Calculated properties

gas-phase protolysis AlH(CH3CH(CH3)O)(CH3) + H2 → AlH2(CH3CH(CH3)O) + CH4
functional: transition-state theory with Eckart tunneling on PW6B95-D3(BJ)//ωB97X-D3(BJ)
remark: the same calculation in ωB97M-V missed its lab check on rates
common logarithm of the high-pressure limiting rate coefficient in cm³ molecule⁻¹ s⁻¹ at 100 °C: -29.6
common logarithm of the high-pressure limiting rate coefficient in cm³ molecule⁻¹ s⁻¹ at 200 °C: -26.0
common logarithm of the high-pressure limiting rate coefficient in cm³ molecule⁻¹ s⁻¹ at 300 °C: -23.5
common logarithm of the high-pressure limiting rate coefficient in cm³ molecule⁻¹ s⁻¹ at 400 °C: -21.8

abstraction reaction SiH2I2 + CF3 → SiHI2 + CHF3 in the gas phase
functional: transition-state theory with Eckart tunneling on PBE0-D3(BJ)//ωB97X-D3(BJ)
common logarithm of the high-pressure limiting rate coefficient in cm³ molecule⁻¹ s⁻¹ at 100 °C: -13.6
common logarithm of the high-pressure limiting rate coefficient in cm³ molecule⁻¹ s⁻¹ at 200 °C: -13.6
common logarithm of the high-pressure limiting rate coefficient in cm³ molecule⁻¹ s⁻¹ at 300 °C: -13.5
common logarithm of the high-pressure limiting rate coefficient in cm³ molecule⁻¹ s⁻¹ at 400 °C: -13.5